Simulation summary

crystal; symmetry; system; method; remark; result
monoclinic ZrTiO4; P2_1, No. 4; (0 0 1) surface, 5.1 Å thick; vdW-DF-cx; -; E_vac − E_VBM 4.37 eV
monoclinic Sn4SiGe3; Pm, No. 6; neutral germanium vacancy (site 3 of 3), 32-atom cell, chemical potentials of the pure elements; r2SCAN meta-GGA; doubtful: it includes the strain energy of another functional's geometry; E_f 2.20 eV
delta-WN; P-6m2, No. 187; (11-20) surface, 10.0 Å thick; PW91; -; density of states within about 0.2 eV of the Fermi energy 0.426 states/eV per atom
Ac2O2BrCl; P4mm; -; r2SCAN meta-GGA; -; "average high-frequency dielectric constant 3.905; mean long-wavelength refractive index 1.976; birefringence n_∥ − n_⊥ relative to the optic axis -0.038"
tetragonal InGaN2; P-4m2, No. 115; neutral indium vacancy, 32-atom simulation cell; GGA-PBE; -; "total magnetic moment per cell 3 Bohr magnetons; highest spin moment of any atom 0.478 Bohr magnetons"
rhombohedral GeSi3; R3m, No. 160; neutral silicon vacancy (next to 3 Ge and 1 Si), +1% biaxial strain in the (0001) plane (cubic {111}), 52-atom supercell, Si-rich conditions; GGA-PBEsol; doubtful; E_f 2.87 eV
Cd3SSe2; P-3m1; (10-10) surface, 10.2 Å film; optB88-vdW; -; calculated band gap E_g 0.00 eV
In2Ga2AlSb5; R3m; (11-20) surface, 6.8 Å film; revTPSS; doubtful: it includes the strain energy of another functional's geometry; surface energy σ 0.44 J/m2
triclinic Zn4SnSiGe2N8; P1, No. 1; -; PET-OMat-S (machine-learned potential); -; cell volume per atom 12.0 Å³/atom
monoclinic Ge8SSe7; Pm, No. 6; bromine replacing selenium (site 5 of 5), Br doping level: 14.3%; rev-vdW-DF2; -; "cell length a 4.259 Å; lattice constant b 7.716 Å; c-axis lattice parameter 11.18 Å; average nearest-neighbor distance at the 3-coordinate dopant site 2.926 Å; change in cell volume per atom -1.380 %"
epsilon-FeSi-type NiSi; -; (1 1 0) surface, 9.5 Å thick; GGA-PBEsol; -; density of states within about 0.2 eV of the Fermi energy 0.406 states/eV per atom
Mg5In; P-62m; Cd substituting for In, 1 in 6; r2SCAN meta-GGA; -; "cell length a 5.510 Å; c-axis lattice parameter 5.071 Å; average nearest-neighbor distance at the 12-coordinate dopant site 3.136 Å; change in cell volume per atom -0.612 %"
tetragonal InGa2P2Sb; I-4m2, No. 119; -; GLLB-SC; -; calculated band gap E_g 0.55 eV
MoS2; -; Fe substituting for Mo in a sheet, 14.3% Fe; DFT-LDA; -; "vertical distance between the top and bottom atoms 3.149 Å; average nearest-neighbor distance at the 6-coordinate dopant site 2.239 Å; relative variation of the area per atom -0.538 %"
trigonal Sc2InN3; P-3m1, No. 164; (10-10) surface, 11.2 Å thick; GGA-PBEsol; -; surface energy σ 2.91 J/m2
monoclinic Cu3TeS3Cl; Cm, No. 8; neutral copper vacancy (site 1 of 2), 32-atom supercell at +0.5% (11-20) epitaxial strain; optB88-vdW; -; "calculated widest DOS gap near the Fermi level E_F 0.707 eV; calculated highest occupied to lowest unoccupied eigenvalue gap 0.000 eV"